Simulation summary

## orthorhombic AgAc$_2$TlS$_4$ (Cmcm)
r2SCAN+rVV10 results
formation energy from the elements: -1.66 eV atom⁻¹

## orthorhombic Al$_8$Fe$_2$Ce (Pbam)
DFT-r2SCAN results
formation energy from the elements: -0.35 eV atom⁻¹

## tetragonal Al$_4$W$_2$Ca (I4/mmm)
DFT-r2SCAN results
formation energy from the elements: -0.19 eV atom⁻¹

## triclinic Rh$_2$Cu$_2$Ca$_5$O$_{12}$ (P1)
DFT-r2SCAN results
formation energy from the elements: -1.93 eV atom⁻¹

## triclinic Co$_2$Rb$_4$S$_5$ (P-1)
r2SCAN+rVV10 results
formation energy from the elements: -0.97 eV atom⁻¹

## orthorhombic MgCuRbF$_6$ (Imma)
DFT-r2SCAN results
formation energy from the elements: -2.75 eV atom⁻¹

## monoclinic Mg$_7$Ba$_3$Ge$_4$ (C2/m)
DFT-r2SCAN results
formation energy from the elements: -0.42 eV atom⁻¹

## TaNi6Cu5 (P2/m)
DFT-r2SCAN results
formation energy from the elements: -0.03 eV atom⁻¹